Simulation summary

DFT (r2SCAN) gives titanium monoaluminide in P4/mmm, #123 (L1₀, equal biaxial tensile strain in (100), normal direction relaxed) an initial biaxial modulus of 192 GPa.